{"formula": "barium indium vanadium fluoride (BaInVF6)", "sg": "P3m1", "case": "spins parallel", "xc": "r2SCAN", "average volume per atom [Å³/atom]": 15}